First-principles data

crystal  space group  system  functional  result
ordered Hf0.875Ti0.125O2  P1  excess electron self-trapped as a small polaron  r²SCAN  trapping energy 0.85 eV; level below conduction band 1.71 eV; distortion energy 0.86 eV
Ba4Ti3O10  Fmm2  excess electron self-trapped as a small polaron  r²SCAN  trapping energy 0.37 eV